Calculated properties

When Ni diffusion along the Σ5 (310)[001] symmetric tilt grain boundary in fcc Rh is calculated with RPBE (remark: the same calculation in r2SCAN missed its lab check; may depend on the cell's width), the diffusion barrier of the Ni interstitial or interstitialcy along [1-30] is 0.98 eV.